{"formula": "diffusion of the Ni self-interstitial along the coincidence interface of Si-terminated NiSi2(111) with N-terminated TiN(111)", "case": "matched at 7:12 surface cells, rotated by 10.9°, TiN strained by -2.8% and -2.8%", "xc": "GGA-PBEsol", "remark": "the same calculation in r2SCAN missed its lab check; an idealized interface", "defect segregation energy with respect to bulk NiSi2 (negative = bound) [eV]": -1.40}
{"formula": "diffusion of the interstitial H along the Σ5 (210)[001] symmetric tilt grain boundary in fluorite NiSi2", "xc": "r²SCAN", "remark": "not checked against measurements", "defect segregation energy with respect to bulk NiSi2 (negative = bound) [eV]": -1.38}